Simulation summary

amorphous In-Ga-Zn oxide (In:Ga:Zn = 1:1:4), O atom (neighbours Ga at 1.87 Å (which has 4 O), Zn at 1.97 Å (3 O), Zn at 2.02 Å (4 O), Zn at 2.10 Å (5 O); 2.85 Å from the defect) at an O vacancy (charge +1; the missing O was bonded to 1 In and 3 Zn; nearest metals Zn at 1.7 Å, Zn at 1.9 Å, In at 2.1 Å, Zn at 2.5 Å and Ga at 3.6 Å) / LAK on r2SCAN geometries (remark: a learned potential made the glass; it may ionize in a larger cell; this form is never the stable one in HSE06) / s-projected atomic spin population (PAW sphere) 0.005 electrons / p component of the local spin magnetization in the PAW sphere 0.043 electrons
non-crystalline InGaZnO₄, H atom (neighbours Zn at 1.72 Å (which has 4 O), In at 2.13 Å (6 O); nearest O at 2.17 and 2.52 Å) with the most spin in its sphere at interstitial H (charge 0; as H on metal; nearest metals Zn at 1.7 Å, In at 2.1 Å, In at 2.7 Å, In at 3.1 Å and Ga at 3.3 Å) / LAK on r2SCAN geometries (remark: a learned potential made the glass; the structure isn't a minimum in HSE06; this form is never the stable one in HSE06) / s-projected atomic spin population (PAW sphere) 0.195 electrons
amorphous In-Ga-Zn oxide (In:Ga:Zn = 5:1:6), In atom (neighbours O at 2.04, 2.12, 2.17, 2.21 and 2.25 Å; nearest metal In at 3.13 Å; 3.01 Å from the defect) at an O vacancy holding one H (charge 0; as H on metal; the missing O was bonded to 3 In and 1 Ga; nearest metals In at 2.2 Å, Ga at 2.5 Å, In at 2.7 Å, In at 2.9 Å and Zn at 3.4 Å) / HSE06 on r2SCAN geometries (remark: a learned potential made the glass; it may ionize in a larger cell; this form is never the stable one in HSE06) / s-projected atomic spin population (PAW sphere) 0.003 electrons / p component of the local spin magnetization in the PAW sphere 0.002 electrons / d-projected spin population within the atomic PAW sphere 0.001 electrons
a-InZnO (In:Zn = 1:2), Zn atom (neighbours O at 1.88, 1.92 and 1.92 Å; nearest metal Zn at 3.05 Å; 2.42 Å from the defect) at an O vacancy (charge +1; the missing O was bonded to 1 In and 3 Zn; nearest metals In at 2.2 Å, Zn at 2.4 Å, Zn at 2.5 Å, Zn at 2.6 Å and Zn at 3.3 Å) / r2SCAN (remark: a learned potential made the glass; the structure isn't a minimum in HSE06; it may ionize in a larger cell; this form is never the stable one in HSE06) / s-projected atomic spin population (PAW sphere) 0.003 electrons / p component of the local spin magnetization in the PAW sphere 0.008 electrons / d-projected spin population within the atomic PAW sphere 0.008 electrons
a-InZnO (In:Zn = 1:1), Zn atom (neighbours O at 1.90, 2.01, 2.02 and 2.05 Å; nearest metal In at 2.97 Å; 4.91 Å from the defect) at an O vacancy (charge +1; the missing O was bonded to 1 In and 3 Zn; nearest metals In at 1.7 Å, Zn at 2.2 Å, Zn at 2.4 Å, Zn at 2.9 Å and Zn at 3.3 Å) / HSE06 on r2SCAN geometries (remark: a learned potential made the glass; it may ionize in a larger cell; this form is never the stable one in HSE06) / s-projected atomic spin population (PAW sphere) 0.002 electrons / p component of the local spin magnetization in the PAW sphere 0.002 electrons / d-projected spin population within the atomic PAW sphere 0.001 electrons
a-InZnO (In:Zn = 2:1), O atom (neighbours Zn at 1.98 Å (which has 4 O), Zn at 2.03 Å (5 O), In at 2.21 Å (6 O), In at 2.30 Å (5 O); 2.4 Å from the defect) at interstitial H (charge 0; as H on metal; nearest metals Zn at 1.7 Å, In at 2.3 Å, Zn at 2.4 Å, Zn at 2.6 Å and In at 3.2 Å) / HSE06 on r2SCAN geometries (remark: a learned potential made the glass; the structure isn't a minimum in HSE06; this form is never the stable one in HSE06) / s-projected atomic spin population (PAW sphere) 0.004 electrons / p component of the local spin magnetization in the PAW sphere 0.082 electrons
amorphous In-Ga-Zn-O (In:Ga:Zn = 3:1:2), Zn atom (neighbours O at 1.83, 1.89 and 2.00 Å; H at 1.69 Å; nearest metal Zn at 2.65 Å; 1.69 Å from the defect) at an O vacancy holding two H (charge +1; as two H on metals; the missing O was bonded to 2 In, 1 Ga and 1 Zn; nearest metals In at 2.1 Å, In at 2.1 Å, Ga at 2.3 Å, Zn at 2.8 Å and Ga at 3.3 Å) / LAK on r2SCAN geometries (remark: a learned potential made the glass; this form is never the stable one in HSE06) / s-projected atomic spin population (PAW sphere) -0.015 electrons / p component of the local spin magnetization in the PAW sphere 0.015 electrons / d-projected spin population within the atomic PAW sphere 0.096 electrons
amorphous In-Ga oxide (In:Ga = 1:1), In atom (neighbours O at 2.07, 2.10, 2.12 and 2.17 Å; nearest metal Ga at 2.99 Å; 2.06 Å from the defect) with the most spin in its sphere at an O vacancy (charge +1; the missing O was bonded to 3 In and 1 Ga; nearest metals In at 2.1 Å, In at 2.2 Å, In at 2.5 Å, Ga at 3.2 Å and Ga at 3.2 Å) / r2SCAN (remark: a learned potential made the glass; this form is never the stable one in HSE06) / s-projected atomic spin population (PAW sphere) 0.069 electrons / p component of the local spin magnetization in the PAW sphere 0.058 electrons / d-projected spin population within the atomic PAW sphere 0.008 electrons
amorphous In-Ga-Zn-O (In:Ga:Zn = 1:1:2), O atom (neighbours Zn at 1.98 Å (which has 4 O), Zn at 1.99 Å (4 O), In at 2.10 Å (5 O), In at 2.38 Å (6 O); 2.43 Å from the defect) at an O vacancy (charge +1; the missing O was bonded to 1 In and 2 Zn; nearest metals Zn at 1.7 Å, Zn at 2.2 Å, In at 2.2 Å, Zn at 2.8 Å and In at 3.2 Å) / LAK on r2SCAN geometries (remark: a learned potential made the glass; it may ionize in a larger cell; this form is never the stable one in HSE06) / s-projected atomic spin population (PAW sphere) 0.004 electrons / p component of the local spin magnetization in the PAW sphere 0.040 electrons
a-GaZnO (Ga:Zn = 1:5), O atom (neighbours Zn at 1.83 Å (which has 3 O), Zn at 1.89 Å (4 O), Zn at 1.94 Å (4 O), Zn at 2.25 Å (5 O); 2.66 Å from the defect) at interstitial H (charge 0; as H on metal; nearest metals Zn at 1.7 Å, Zn at 1.8 Å, Zn at 3.0 Å, Zn at 3.1 Å and Zn at 3.3 Å) / LAK on r2SCAN geometries (remark: a learned potential made the glass; this form is never the stable one in HSE06) / s-projected atomic spin population (PAW sphere) 0.003 electrons / p component of the local spin magnetization in the PAW sphere 0.131 electrons
amorphous Ga2O3, Ga atom (neighbours O at 1.82, 1.90, 1.92 and 1.96 Å; H at 1.75 Å; nearest metal Ga at 2.86 Å; 1.75 Å from the defect) at interstitial H (charge 0; as H on metal; nearest metals Ga at 1.8 Å, Ga at 2.2 Å, Ga at 2.6 Å, Ga at 2.8 Å and Ga at 3.4 Å) / HSE06 on r2SCAN geometries (remark: a learned potential made the glass; this form is never the stable one in HSE06) / s-projected atomic spin population (PAW sphere) -0.011 electrons / p component of the local spin magnetization in the PAW sphere 0.010 electrons / d-projected spin population within the atomic PAW sphere 0.026 electrons
amorphous In-Ga-Zn oxide (In:Ga:Zn = 1:3:6), Ga atom (neighbours O at 1.80, 1.83, 1.84 and 1.90 Å; nearest metal Zn at 2.77 Å; 3.07 Å from the defect) at an O vacancy (charge +1; the missing O was bonded to 1 Ga and 3 Zn; nearest metals Zn at 2.1 Å, Zn at 2.2 Å, Zn at 2.5 Å, Ga at 2.5 Å and Ga at 3.1 Å) / r2SCAN (remark: a learned potential made the glass; this form is never the stable one in HSE06) / s-projected atomic spin population (PAW sphere) 0.002 electrons / p component of the local spin magnetization in the PAW sphere 0.005 electrons / d-projected spin population within the atomic PAW sphere 0.003 electrons
a-GaZnO (Ga:Zn = 5:1), Ga atom (neighbours O at 1.78, 1.80 and 1.83 Å; nearest metal Ga at 2.77 Å; 1.9 Å from the defect) with the most spin in its sphere at an O vacancy (charge +1; the missing O was bonded to 2 Ga and 1 Zn; nearest metals Ga at 1.9 Å, Ga at 1.9 Å, Zn at 2.6 Å, Ga at 3.1 Å and Ga at 3.3 Å) / r2SCAN (remark: a learned potential made the glass; this form is never the stable one in HSE06) / s-projected atomic spin population (PAW sphere) 0.037 electrons / p component of the local spin magnetization in the PAW sphere 0.084 electrons / d-projected spin population within the atomic PAW sphere 0.018 electrons
a-InZnO (In:Zn = 1:3), Zn atom (neighbours O at 1.91, 1.95 and 1.96 Å; nearest metal Zn at 2.84 Å; 2.03 Å from the defect) at an O vacancy (charge +1; the missing O was bonded to 1 In and 3 Zn; nearest metals Zn at 1.9 Å, Zn at 2.0 Å, Zn at 2.1 Å, In at 2.2 Å and Zn at 3.1 Å) / r2SCAN (remark: a learned potential made the glass; it may ionize in a larger cell; this form is never the stable one in HSE06) / s-projected atomic spin population (PAW sphere) 0.014 electrons / p component of the local spin magnetization in the PAW sphere 0.024 electrons / d-projected spin population within the atomic PAW sphere 0.013 electrons
amorphous In-Ga-Zn-O (In:Ga:Zn = 2:1:3), Zn atom (neighbours O at 1.91, 1.98, 2.02 and 2.09 Å; H at 1.83 Å; nearest metal Zn at 2.87 Å; 1.83 Å from the defect) at interstitial H (charge 0; as H on metal; nearest metals Zn at 1.8 Å, Zn at 1.9 Å, Zn at 2.6 Å, Ga at 2.6 Å and Zn at 3.0 Å) / r2SCAN (remark: a learned potential made the glass; the structure isn't a minimum in HSE06; this form is never the stable one in HSE06) / s-projected atomic spin population (PAW sphere) -0.005 electrons / p component of the local spin magnetization in the PAW sphere 0.004 electrons / d-projected spin population within the atomic PAW sphere 0.050 electrons
amorphous Ga-Zn oxide (Ga:Zn = 1:2), Zn atom (neighbours O at 1.93, 1.93, 2.02 and 2.06 Å; nearest metal Ga at 2.85 Å; 5.6 Å from the defect) at an O vacancy (charge +1; the missing O was bonded to 1 Ga and 3 Zn; nearest metals Ga at 1.6 Å, Zn at 2.3 Å, Zn at 2.4 Å, Zn at 2.5 Å and Ga at 3.5 Å) / r2SCAN (remark: a learned potential made the glass; this form is never the stable one in HSE06) / s-projected atomic spin population (PAW sphere) 0.002 electrons / p component of the local spin magnetization in the PAW sphere 0.002 electrons / d-projected spin population within the atomic PAW sphere 0.001 electrons